Simulation summary

We ran r2SCAN+rVV10 on V_O at the 180° domain wall parallel to (100) in the polar orthorhombic Pca2₁ phase of Hf0.5Zr0.5O2 (cations ordered in alternating (001) layers, wall conserving the tetragonal pattern and polar-layer registry, q = +2 defect on a 3-coordinate O site, (0.25, 0.75, 0.25) in the paraelectric parent cell, one per 51 Å² of wall, switching path with O inside its cation tetrahedron throughout) (remark: not checked against measurements; depends on the cell's width) and found that its DW migration barrier, defect-free, same wall area is 0.281 eV.
We ran r2SCAN on r2SCAN+rVV10 geometries on La(Hf) substitutional point defect at the 180° domain wall with (100) wall plane in FE orthorhombic Pca2_1 HfO2 (with the tetragonal pattern reversed and the polar layers in register, charge -1, defect at (0, 0, 0) of the non-polar parent's cell, one defect per 51 Å² of wall, wall moving with oxygen crossing the cation plane) (remark: not checked against measurements) and found that its DW migration barrier, defect-free, same wall area is 0.090 eV.
We ran r2SCAN+rVV10 on La(Hf) substitutional point defect at the 180° domain wall with (010) wall plane in FE orthorhombic Pca2_1 Hf0.5Zr0.5O2 (opposite sign of tetragonal distortion in the two domains, no polar-layer offset, local Pbca structure, cations layered along [001], defect of charge -1 at fractional coordinates (0, 0, 0) of the paraelectric parent, wall area 53 Å² per defect, oxygen crosses the cation plane as the wall moves) (remark: not checked against measurements) and found that its DW migration barrier, defect-free, same wall area is 0.743 eV.
We ran LDA on r2SCAN+rVV10 geometries on Al in place of Hf at the 180° domain wall on (110) in polar orthorhombic (Pca21) Hf0.5Zr0.5O2 (with the tetragonal pattern reversed and the polar layers in register, cations ordered in planes that alternate along c, charge -1, defect at (0, 0, 0) of the non-polar parent's cell, one defect per 74 Å² of wall, wall moving with oxygen crossing the cation plane) (remark: not checked against measurements; depends on the cell's width) and found that its DW migration barrier, defect-free, same wall area is 0.257 eV.
When La in place of Zr paired with a vacancy of O at the 180° domain wall on (100) in polar orthorhombic (Pca21) ZrO2 (with the tetragonal pattern reversed and the polar layers in register, charge +1, defect at (0, 0, 0) and (0.25, -0.25, -0.25) of the non-polar parent's cell, 3-fold O site, one defect per 51 Å² of wall, wall moving with oxygen crossing the cation plane) is calculated with r2SCAN+rVV10 (remark: not checked against measurements), the DW migration barrier, defect-free, same wall area is 0.077 eV.
We ran r2SCAN on r2SCAN+rVV10 geometries on Al(Hf) substitutional point defect at the 180° domain wall with (100) wall plane in FE orthorhombic Pca2_1 HfO2 (tetragonal mode preserved across the wall, polar layers in registry, charge state -1, defect at (0, 0, 0) in the nonpolar parent cell, one defect per 51 Å² of wall, wall motion with O remaining inside its cation tetrahedron) (remark: not checked against measurements; depends on the cell's width) and found that its DW migration barrier, defect-free, same wall area is 0.321 eV.